Calculated properties

At the DFT-PBEsol level, Nb2S5 (C2/c) shows an E_form of -0.75 eV/atom.
According to DFT-r2SCAN, CoPdNi2N (P4/mmm) (remark: not the ground state; doubtful) has an E_form of 0.00 eV/atom.
According to DFT-HSE06, Sc4N3 (Pm-3m) has an E_form of -1.73 eV/atom.
According to DFT-PBEsol, Cu4Bi (I4/m) has an E_form of 0.21 eV/atom.